DFT results

DFT (r2SCAN) predicts that InSc₅N₆ (P2/m) (+1% uniaxial strain along [010]) (remark: without LO-TO splitting) has a maximum zone-center phonon frequency (no LO-TO splitting) of 648 cm⁻¹.

PET-OMAD-S (machine-learned potential) gives Ta₃VSi₄ (Pmm2) (remark: without LO-TO splitting) a maximum zone-center phonon frequency (no LO-TO splitting) of 414 cm⁻¹.

DFT (PBE) gives AuLiS (Fddd) (remark: without LO-TO splitting) a maximum zone-center phonon frequency (no LO-TO splitting) of 341 cm⁻¹.

rev-vdW-DF2 gives Ga2TeSe (R3m) (remark: without LO-TO splitting) a maximum zone-center phonon frequency (no LO-TO splitting) of 281 cm⁻¹.